Simulation summary

At the DFT-r2SCAN level, the zirconium iron carbide Zr₃FeC in Cmcm shows a Néel temperature TN of 387 K, a MFA critical temperature Tc of 507 K, a Curie–Weiss θ of -0.24 K, a magnon energy bandwidth of 186 meV and a maximum spin-wave velocity of 49 km/s.
At the DFT-r2SCAN level, intermetallic Ta₆FeIn in Pm3̄ shows a Néel temperature TN of 210 K, a MFA critical temperature Tc of 333 K, a Curie–Weiss θ of -389 K, a magnon energy bandwidth of 77 meV and a maximum spin-wave velocity of 24 km/s.
At the DFT-r2SCAN level, CaV2Ir2 in I4/mmm (remark: The state that began with all its spins parallel has lost its moments, and lies 22 meV per spin above this order in r2SCAN, which is far less than parallel spins do in the model. So its spins don't follow the model, and none of these values can be relied on) shows a Néel temperature TN of 402 K, a Curie–Weiss θ of -110 K and a maximum spin-wave velocity of 76 km/s.
At the DFT-r2SCAN level, the strontium cobalt silicide Sr₃Co₄Si₄ in I4̄3m (remark: The state that began with all its spins parallel has lost its moments, and lies 9.1 meV per spin above this order in r2SCAN, which is far less than parallel spins do in the model. So its spins don't follow the model, and none of these values can be relied on) shows a Néel temperature TN of 225 K.
At the DFT-r2SCAN level, SrMnPtO6 in P312 shows a Néel temperature TN of 239 K and a magnon energy bandwidth of 190 meV.
At the DFT-r2SCAN level, TaVRh2 in P4/mmm shows a Néel temperature TN of 352 K and a maximum spin-wave velocity of 82 km/s.
According to DFT-r2SCAN, intermetallic VMnAl in P4/nmm (remark: The state that began with all its spins parallel has lost its moments, and lies 29 meV per spin above this order in r2SCAN, which is far less than parallel spins do in the model. So its spins don't follow the model, and none of these values can be relied on) has a Néel temperature TN of 1570 K, a MFA critical temperature Tc of 2320 K, a Curie–Weiss θ of -2930 K, a magnon energy bandwidth of 758 meV, a maximum spin-wave velocity of 130 km/s and a slowest magnon speed of 89 km/s.
At the DFT-r2SCAN level, the niobium vanadium carbide NbVC₂ in R3̄m shows a Néel temperature TN of 61 K, a MFA critical temperature Tc of 77 K, a Curie–Weiss θ of -2.0 K and a magnon energy bandwidth of 164 meV.
According to DFT-r2SCAN, intermetallic LuMn₄Al₈ in I4/mmm (remark: With all its spins parallel, the crystal lies 31 meV per spin above this order in r2SCAN, which is far less than in the model. So its spins don't follow the model, and none of these values can be relied on) has a Néel temperature TN of 770 K and a slowest magnon speed of 56 km/s.
At the DFT-r2SCAN level, Ti₂Mn₂Ir₂GaAl in C222 shows a Néel temperature TN of 475 K.
At the DFT-r2SCAN level, the magnesium iron oxide Mg₄FeO₅ in P1̄ shows a Néel temperature TN of 145 K, a MFA critical temperature Tc of 334 K, a Curie–Weiss θ of 44 K, a magnon energy bandwidth of 69 meV and a slowest magnon speed of 0.13 km/s.
At the DFT-r2SCAN level, SrMnO3 in Pm-3m shows a Néel temperature TN of 163 K, a MFA critical temperature Tc of 272 K, a Curie–Weiss θ of -430 K, a magnon energy bandwidth of 45 meV and a maximum spin-wave velocity of 14 km/s. In the lab, SrMnO3 (Pm-3m) shows a Néel temperature of 260 K (perovskite).
At the DFT-r2SCAN level, intermetallic Mg₅Co in C2/m shows a Néel temperature TN of 97 K, a MFA critical temperature Tc of 190 K, a Curie–Weiss θ of -166 K, a magnon energy bandwidth of 87 meV and a maximum spin-wave velocity of 49 km/s.
According to DFT-r2SCAN, the barium gadolinium iron oxide BaGdFe₂O₅ in Pmma has a Néel temperature TN of 341 K and a magnon energy bandwidth of 79 meV.
At the DFT-r2SCAN level, PdSbO₄ in Cmmm shows a Néel temperature TN of 169 K.
At the DFT-r2SCAN level, Fr2Mn3S4 in Ibam shows a Néel temperature TN of 163 K and a MFA critical temperature Tc of 989 K.
At the DFT-r2SCAN level, CoInZrSe3 in Cmcm shows a Néel temperature TN of 48 K, a MFA critical temperature Tc of 128 K, a Curie–Weiss θ of -86 K and a magnon energy bandwidth of 43 meV.
At the DFT-r2SCAN level, the zirconium iron germanide ZrFeGe₂ in P4/nmm shows a Néel temperature TN of 672 K and a magnon energy bandwidth of 693 meV.
At the DFT-r2SCAN level, intermetallic Mo₅Cr in Cmmm shows a Néel temperature TN of 620 K, a MFA critical temperature Tc of 684 K, a Curie–Weiss θ of 299 K and a magnon energy bandwidth of 362 meV.
According to DFT-r2SCAN, Ag3Ni2O4 in P63/mmc has a Néel temperature TN of 154 K.
According to DFT-r2SCAN, the vanadium nickel germanide V₂NiGe in P4/mmm (remark: The state that began with all its spins parallel has lost its moments, and lies 58 meV per spin above this order in r2SCAN, which is far less than parallel spins do in the model. So its spins don't follow the model, and none of these values can be relied on) has a Néel temperature TN of 617 K, a MFA critical temperature Tc of 1120 K, a magnon energy bandwidth of 549 meV and a maximum spin-wave velocity of 150 km/s.
At the DFT-r2SCAN level, intermetallic La₃Fe in Pnma shows a Néel temperature TN of 253 K, a MFA critical temperature Tc of 301 K, a Curie–Weiss θ of -218 K, a magnon energy bandwidth of 130 meV and a maximum spin-wave velocity of 56 km/s.
At the DFT-r2SCAN level, intermetallic TiAu₄ in I4/m (remark: The state that began with all its spins parallel has moments of quite other sizes, and lies 13 meV per spin above this order in r2SCAN, which is far less than in the model. So its spins don't follow the model, and none of these values can be relied on) shows a Néel temperature TN of 116 K and a maximum spin-wave velocity of 73 km/s.
At the DFT-r2SCAN level, the strontium gadolinium chromium oxide SrGdCrO₄ in I4mm shows a Néel temperature TN of 150 K and a slowest magnon speed of 0.04 km/s.